Calculated properties

## polar orthorhombic ZrO2 (space group Pca2_1) with 6.25% of the cations replaced by Ba and 12.5% by Nb, zero stress, one Zr26Nb4Ba2O64 SQS supercell, coherent switching path through the t-phase
LDA results
remark: not checked against measurements
switching barrier: 30.1 meV per formula unit
energy of the reversed state relative to the start, with the dopants left in place: -16.3 meV per formula unit
spontaneous polarization (half the charge switched along c): 56.9 μC/cm²

## amorphous ternary oxide containing indium and zinc in a mole ratio of 1 to 3, O atom (bonded to 2 In and 2 Zn at 1.98 to 2.24 Å), defect-free, melt-quenched sample 6
LAK on r2SCAN geometries results
remark: such values missed their lab check; a learned potential made the glass
quadrupole coupling C_Q of ¹⁷O: 2.68 MHz

## amorphous ternary oxide containing gallium and zinc in a mole ratio of 5 to 1, Ga atom (bonded to 5 O; 3.96 Å from the defect) at an O vacancy (charge 0; the missing O was bonded to 3 Ga; nearest metals Ga at 1.2 Å, Ga at 1.7 Å, Ga at 2.6 Å, Ga at 3.1 Å and Ga at 3.1 Å)
r2SCAN results
remark: not checked against measurements; a learned potential made the glass; includes a lasting rearrangement of the glass; with the core hole its sign may differ
initial-state Ga 1s binding-energy shift (relative to its element's mean in the defect-free film): 0.09 eV
initial-state Ga 1s binding-energy shift (relative to the same atom without the defect): -0.18 eV

## amorphous phase of Ta36Ti24N40, melt-and-quench method
PBEsol results
remark: one sample is partly crystalline; a learned potential made the glass
typical distance from Ti to the nearest Ti: 2.82 Å
typical distance from Ti to the nearest Ta: 2.81 Å
typical distance from Ti to the nearest N: 2.00 Å
typical distance from Ta to the nearest Ta: 2.79 Å
typical distance from Ta to the nearest N: 2.07 Å
typical distance from N to the nearest N: 2.70 Å

## polar orthorhombic (Pca21) Hf0.5Zr0.5O2 with Mg on 3.12% of the cation sites and compensating vacancies on 1.56% of the O sites, ε = +3% (biaxial), (001) film, Zr16Hf15MgO63 SQS supercell, uniform P reversal, spacer and polar layers trading places
r2SCAN+rVV10 results
remark: not checked against measurements; the path passes a structure below both polar states
switching barrier: 7.5 meV per formula unit

## In-Ga-Zn oxide (amorphous, 10:1:1 metal atomic ratio), O atom (bonded to 3 In; to 3 In and 1 Zn without the defect; 2.74 Å from the defect) at an O vacancy holding one H (charge -1; as H on metal; the missing O was bonded to 3 In; nearest metals In at 1.8 Å, In at 2.2 Å, In at 2.2 Å, In at 2.9 Å and In at 3.6 Å)
HSE06 on r2SCAN geometries results
remark: such values missed their lab check; a learned potential made the glass; it may ionize in a larger cell; metals trap two of the electrons, and in HSE06 such forms are almost never as stable as charge +1
quadrupole coupling C_Q of ¹⁷O: 3.37 MHz

## Rh(acac)(cod) adsorbed on Rh(211) precovered with 4.5 Si per nm², 1.78 nm² cell, acac: acetylacetonate, cod: 1,5-cyclooctadiene
r2SCAN+rVV10//rev-vdW-DF2 results
remark: the same calculation in rev-vdW-DF2 missed its lab check on clean surfaces; the slab's lower magnetic state isn't used
adsorption energy (negative if bound): -4.02 eV

## amorphous ternary oxide containing gallium and zinc in a mole ratio of 2 to 1, O atom (of a hydroxyl; neighbours Ga at 1.86 Å (which has 5 O), Ga at 1.93 Å (5 O); H at 0.994 Å; 0.99 Å from the defect) at interstitial H (charge -1; as a hydroxyl; nearest metals Ga at 2.4 Å, Ga at 2.4 Å, Ga at 2.7 Å, Zn at 2.8 Å and Ga at 3.1 Å)
r2SCAN ΔSCF results
remark: a learned potential made the glass; metals trap two of the electrons; includes a lasting rearrangement of the glass; without the cell's charged background, about 0.2 eV higher per unit of positive charge
core-level O 1s binding-energy shift (relative to its element's mean in the defect-free film): 1.19 eV

## gaseous C6H5I, name: iodobenzene
binary-encounter-Bethe (BEB) theory on G0W0 levels//ωB97X-D3(BJ) results
remark: not checked against measurements
total electron-impact ionization cross section at 10 eV: 0.364 Å²
total electron-impact ionization cross section at 12 eV: 1.73 Å²
total electron-impact ionization cross section at 15 eV: 4.26 Å²
total electron-impact ionization cross section at 20 eV: 8.51 Å²
total electron-impact ionization cross section at 30 eV: 14.3 Å²
total electron-impact ionization cross section at 50 eV: 18.6 Å²

## β-Si3N4(0001) terminated with 6.0 NH2 and 6.0 NH groups per nm², reaction N-AlEt2* + N2H4 → N-AlEt(NHNH2)* + C2H6 (co-reactant's ligand exchange; following N-H* + AlEt3 → N-AlEt2* + C2H6; the grafted Al is bonded to one N and two NH2 of the surface), cell area 1.50 nm²
r2SCAN+rVV10 results
remark: charges from the smooth valence density
Bader charge of the reacting Al atom at the transition state: 2.35 e
Bader charge of the reacting C atom at the transition state: -0.38 e
Bader charge of the reacting N atom at the transition state: -1.08 e
Bader charge of the reacting H atom at the transition state: 0.50 e

## TiB2 in P6/mmm, dissolved Sn, rich limits set by the pure elements or spontaneous vacancies, ignoring other compounds
optB86b-vdW on r2SCAN geometries results
remark: the same calculation in r2SCAN missed its lab check; may not be converged with the cell's size; this route is in doubt
equilibrium activation energy of diffusion by Ti vacancies, from its most stable site (Ti-rich): 10.97 eV
equilibrium activation energy of diffusion by Ti vacancies, from its most stable site (B-rich): 7.07 eV

## amorphous SiO2 with 1.4 free OH per nm², etch step (*O)2SiF2 + HCl(g) → (*O)SiClF2 + *OH (HCl breaking the Si-O back bond; once the site has reacted with 1 HF), at the Si that starts bonded to F at 1.58, F at 1.58, O at 1.59 and O at 1.61 Å, whose 1.59 Å bond breaks, 1.45 nm² cell
r2SCAN+rVV10 results
remark: this method missed its lab check on barriers; one patch of a glass that a learned potential made; one site of one small amorphous model; the surface is metastable, as it has a lower form
activation barrier (from the adsorbed state): 1.31 eV
transition-state energy (relative to the separated reactants): 0.92 eV
reverse barrier: 0.71 eV
overall barrier (largest rise from any state to a later one): 1.31 eV